DFT results

formula & space group & case & theory & remark & result \\
\hline
2H-MoSe$_2$ & - & holes in the valence band & r2SCAN+SOC & The undoped crystal's own electrons and holes change the coefficient by 10 μV/K or more up to 10¹⁸ per cm³ at 900 K, and the second set's often at heavier doping and lower temperature too. Those values hang on the gap, and on giving electrons and holes the same relaxation time. r2SCAN usually makes a gap too narrow. HSE06 gives these bands a gap of 1.46 eV & Seebeck coefficient (1e+18 cm⁻³ doping, 300 K) 483 uV/K; Seebeck coefficient (1e+19 cm⁻³ doping, 300 K) 288 uV/K; Seebeck coefficient (1e+20 cm⁻³ doping, 300 K) 122 uV/K; Seebeck coefficient (1e+21 cm⁻³ doping, 300 K) 46 uV/K \\
polar orthorhombic ZrO$_2$ & - & conduction electrons & r2SCAN+SOC & - & Seebeck coefficient (1e+18 cm⁻³ doping, 300 K) -746 uV/K; Seebeck coefficient (1e+19 cm⁻³ doping, 300 K) -548 uV/K; Seebeck coefficient (1e+20 cm⁻³ doping, 300 K) -351 uV/K; Seebeck coefficient (1e+21 cm⁻³ doping, 300 K) -165 uV/K \\
In$_4$ZnP$_4$S & R3m, No. 160 & conduction electrons & HSE06+SOC & - & Seebeck coefficient (1e+18 cm⁻³ doping, 300 K) -223 uV/K; Seebeck coefficient (1e+19 cm⁻³ doping, 300 K) -76 uV/K; Seebeck coefficient (1e+20 cm⁻³ doping, 300 K) -21 uV/K \\
Al$_5$Mo & P6$_3$22, No. 182 & conduction electrons & r2SCAN+SOC & The undoped crystal's own electrons and holes change the coefficient by 10 μV/K or more up to 10²¹ per cm³ at 300 K, up to 10²¹ at 600 K and up to 10²¹ at 900 K, and the second set's often at heavier doping and lower temperature too. Those values hang on the overlap, and on giving electrons and holes the same relaxation time. HSE06 gives these bands no gap & Seebeck coefficient (1e+18 cm⁻³ doping, 300 K) 0 uV/K; Seebeck coefficient (1e+19 cm⁻³ doping, 300 K) 0 uV/K; Seebeck coefficient (1e+20 cm⁻³ doping, 300 K) 0 uV/K; Seebeck coefficient (1e+21 cm⁻³ doping, 300 K) 0 uV/K \\
Mg$_3$CaCs$_4$F$_{12}$ & R$\bar{3}$m, No. 166 & holes in the valence band & HSE06+SOC & The holes are so heavy that they may hop rather than move in bands, which the calculation assumes & Seebeck coefficient (1e+18 cm⁻³ doping, 300 K) 801 uV/K; Seebeck coefficient (1e+19 cm⁻³ doping, 300 K) 603 uV/K; Seebeck coefficient (1e+20 cm⁻³ doping, 300 K) 404 uV/K; Seebeck coefficient (1e+21 cm⁻³ doping, 300 K) 201 uV/K \\
Al$_2$Ag$_2$SeS$_3$ & C2, No. 5 & conduction electrons & r2SCAN+SOC & - & Seebeck coefficient (1e+18 cm⁻³ doping, 300 K) -304 uV/K; Seebeck coefficient (1e+19 cm⁻³ doping, 300 K) -129 uV/K; Seebeck coefficient (1e+20 cm⁻³ doping, 300 K) -34 uV/K \\
TlHoS2 & R-3m & electrons & HSE & - & Seebeck coefficient (1e+18 cm⁻³ doping, 300 K) -585 uV/K; Seebeck coefficient (1e+19 cm⁻³ doping, 300 K) -387 uV/K; Seebeck coefficient (1e+20 cm⁻³ doping, 300 K) -196 uV/K; Seebeck coefficient (1e+21 cm⁻³ doping, 300 K) -53 uV/K \\
Sr$_4$SbNTe & Cmcm, No. 63 & holes in the valence band & HSE06+SOC & - & Seebeck coefficient (1e+18 cm⁻³ doping, 300 K) 425 uV/K; Seebeck coefficient (1e+19 cm⁻³ doping, 300 K) 239 uV/K; Seebeck coefficient (1e+20 cm⁻³ doping, 300 K) 97 uV/K; Seebeck coefficient (1e+21 cm⁻³ doping, 300 K) 36 uV/K \\
NbIrSr$_2$O$_6$ & C2/m, No. 12 & conduction electrons & r2SCAN+SOC & - & Seebeck coefficient (1e+18 cm⁻³ doping, 300 K) -601 uV/K; Seebeck coefficient (1e+19 cm⁻³ doping, 300 K) -404 uV/K; Seebeck coefficient (1e+20 cm⁻³ doping, 300 K) -212 uV/K; Seebeck coefficient (1e+21 cm⁻³ doping, 300 K) -54 uV/K \\
rock-salt MgSe & - & holes in the valence band & HSE06+SOC & - & Seebeck coefficient (1e+18 cm⁻³ doping, 300 K) 550 uV/K; Seebeck coefficient (1e+19 cm⁻³ doping, 300 K) 354 uV/K; Seebeck coefficient (1e+20 cm⁻³ doping, 300 K) 174 uV/K; Seebeck coefficient (1e+21 cm⁻³ doping, 300 K) 63 uV/K \\
GaSrGeH & P3m1, No. 156 & conduction electrons & r2SCAN+SOC & The undoped crystal's own electrons and holes change the coefficient by 10 μV/K or more up to 10¹⁸ per cm³ at 900 K, and the second set's often at heavier doping and lower temperature too. Those values hang on the gap, and on giving electrons and holes the same relaxation time. r2SCAN usually makes a gap too narrow. HSE06 gives these bands a gap of 0.97 eV & Seebeck coefficient (1e+18 cm⁻³ doping, 300 K) -508 uV/K; Seebeck coefficient (1e+19 cm⁻³ doping, 300 K) -312 uV/K; Seebeck coefficient (1e+20 cm⁻³ doping, 300 K) -131 uV/K; Seebeck coefficient (1e+21 cm⁻³ doping, 300 K) -33 uV/K \\
AgPSe$_3$F$_6$ & C2/m, No. 12 & conduction electrons & r2SCAN+SOC & - & Seebeck coefficient (1e+18 cm⁻³ doping, 300 K) -610 uV/K; Seebeck coefficient (1e+19 cm⁻³ doping, 300 K) -412 uV/K; Seebeck coefficient (1e+20 cm⁻³ doping, 300 K) -219 uV/K; Seebeck coefficient (1e+21 cm⁻³ doping, 300 K) -58 uV/K \\
CsLiSO$_3$·2H$_2$O & Cm, No. 8 & conduction electrons & HSE06+SOC & - & Seebeck coefficient (1e+18 cm⁻³ doping, 300 K) -572 uV/K; Seebeck coefficient (1e+19 cm⁻³ doping, 300 K) -375 uV/K; Seebeck coefficient (1e+20 cm⁻³ doping, 300 K) -184 uV/K; Seebeck coefficient (1e+21 cm⁻³ doping, 300 K) -55 uV/K \\
ZrSr$_2$BaO$_5$ & Immm, No. 71 & conduction electrons & HSE06+SOC & - & Seebeck coefficient (1e+18 cm⁻³ doping, 300 K) -528 uV/K; Seebeck coefficient (1e+19 cm⁻³ doping, 300 K) -332 uV/K; Seebeck coefficient (1e+20 cm⁻³ doping, 300 K) -157 uV/K; Seebeck coefficient (1e+21 cm⁻³ doping, 300 K) -48 uV/K \\
Ba2WO5 & Pnma & electrons & r2SCAN+SOC & - & Seebeck coefficient (1e+18 cm⁻³ doping, 300 K) -675 uV/K; Seebeck coefficient (1e+19 cm⁻³ doping, 300 K) -476 uV/K; Seebeck coefficient (1e+20 cm⁻³ doping, 300 K) -278 uV/K; Seebeck coefficient (1e+21 cm⁻³ doping, 300 K) -82 uV/K \\
orthorhombic perovskite ZrCaS$_3$ & - & conduction electrons & HSE06+SOC & - & Seebeck coefficient (1e+18 cm⁻³ doping, 300 K) -541 uV/K; Seebeck coefficient (1e+19 cm⁻³ doping, 300 K) -354 uV/K; Seebeck coefficient (1e+20 cm⁻³ doping, 300 K) -202 uV/K; Seebeck coefficient (1e+21 cm⁻³ doping, 300 K) -58 uV/K \\
cubic NiAs$_2$ & - & holes in the valence band & HSE06+SOC & - & Seebeck coefficient (1e+18 cm⁻³ doping, 300 K) 32 uV/K; Seebeck coefficient (1e+19 cm⁻³ doping, 300 K) 32 uV/K; Seebeck coefficient (1e+20 cm⁻³ doping, 300 K) 33 uV/K; Seebeck coefficient (1e+21 cm⁻³ doping, 300 K) 30 uV/K \\
cubic Na3Sb & Fm-3m & holes & HSE06+SOC & - & Seebeck coefficient (1e+18 cm⁻³ doping, 300 K) 544 uV/K; Seebeck coefficient (1e+19 cm⁻³ doping, 300 K) 347 uV/K; Seebeck coefficient (1e+20 cm⁻³ doping, 300 K) 167 uV/K; Seebeck coefficient (1e+21 cm⁻³ doping, 300 K) 59 uV/K \\
NH$_4$BPO$_4$F & P2$_1$3, No. 198 & holes in the valence band & r2SCAN+SOC & The holes are so heavy that they may hop rather than move in bands, which the calculation assumes & Seebeck coefficient (1e+18 cm⁻³ doping, 300 K) 816 uV/K; Seebeck coefficient (1e+19 cm⁻³ doping, 300 K) 618 uV/K; Seebeck coefficient (1e+20 cm⁻³ doping, 300 K) 419 uV/K; Seebeck coefficient (1e+21 cm⁻³ doping, 300 K) 216 uV/K \\
half-Heusler PbAuDy & - & holes in the valence band & r2SCAN+SOC & The undoped crystal's own electrons and holes change the coefficient by 10 μV/K or more up to 10²⁰ per cm³ at 300 K, up to 10²⁰ at 600 K and up to 10²⁰ at 900 K, and the second set's often at heavier doping and lower temperature too. Those values, of which some even have their sign reversed, hang on the overlap, and on giving electrons and holes the same relaxation time. r2SCAN can close a real gap. In the DFT code and without spin-orbit coupling, HSE06 gives these bands no gap & Seebeck coefficient (1e+18 cm⁻³ doping, 300 K) -39 uV/K; Seebeck coefficient (1e+19 cm⁻³ doping, 300 K) -35 uV/K; Seebeck coefficient (1e+20 cm⁻³ doping, 300 K) 17 uV/K; Seebeck coefficient (1e+21 cm⁻³ doping, 300 K) 24 uV/K \\
orthorhombic BaSi2 & Pnma & electrons & HSE06+SOC & - & Seebeck coefficient (1e+18 cm⁻³ doping, 300 K) -515 uV/K; Seebeck coefficient (1e+19 cm⁻³ doping, 300 K) -322 uV/K; Seebeck coefficient (1e+20 cm⁻³ doping, 300 K) -165 uV/K; Seebeck coefficient (1e+21 cm⁻³ doping, 300 K) -81 uV/K \\
monoclinic YK$_3$F$_6$ & - & holes in the valence band & r2SCAN+SOC & The holes are so heavy that they may hop rather than move in bands, which the calculation assumes & Seebeck coefficient (1e+18 cm⁻³ doping, 300 K) 811 uV/K; Seebeck coefficient (1e+19 cm⁻³ doping, 300 K) 613 uV/K; Seebeck coefficient (1e+20 cm⁻³ doping, 300 K) 414 uV/K; Seebeck coefficient (1e+21 cm⁻³ doping, 300 K) 213 uV/K \\
MgCdTeSe & R3m & electrons & r2SCAN+SOC & - & Seebeck coefficient (1e+18 cm⁻³ doping, 300 K) -263 uV/K; Seebeck coefficient (1e+19 cm⁻³ doping, 300 K) -100 uV/K; Seebeck coefficient (1e+20 cm⁻³ doping, 300 K) -28 uV/K \\
AlGa$_7$As$_8$ & F$\bar{4}$3m, No. 216 & holes in the valence band & HSE06+SOC & - & Seebeck coefficient (1e+18 cm⁻³ doping, 300 K) 440 uV/K; Seebeck coefficient (1e+19 cm⁻³ doping, 300 K) 248 uV/K; Seebeck coefficient (1e+20 cm⁻³ doping, 300 K) 100 uV/K; Seebeck coefficient (1e+21 cm⁻³ doping, 300 K) 40 uV/K \\